Calculated properties

Q: What does at 0 K, r2SCAN give for KNa2NbO4 (I-42m)?
A: The largest linear electro-optic coefficient at constant strain is 1.60 pm/V, the maximum clamped n³r/ε (ε along the applied field) is 0.84 pm/V and the clamped Pockels figure of merit n³r maximised over direction is 7.1 pm/V.

Q: What does at 0 K, r2SCAN give for CsBe2(BO3)F2 (R32)?
A: The largest linear electro-optic coefficient at constant strain is 0.42 pm/V, the maximum clamped n³r/ε (ε along the applied field) is 0.29 pm/V and the clamped Pockels figure of merit n³r maximised over direction is 1.5 pm/V.

Task: estimate the at 0 K, r2SCAN+rVV10 result for LiLaGeSe4 (Ama2).
Answer: largest linear electro-optic coefficient at constant strain 5.62 pm/V, clamped Pockels figure of merit n³r maximised over direction 97.7 pm/V and maximum clamped n³r/ε (ε along the applied field) 7.40 pm/V

Q: What does at 0 K, r2SCAN give for AgGaO2 (Pna21)?
A: The largest linear electro-optic coefficient at constant strain is 16.24 pm/V, the clamped Pockels figure of merit n³r maximised over direction is 172.9 pm/V and the maximum clamped n³r/ε (ε along the applied field) is 16.07 pm/V.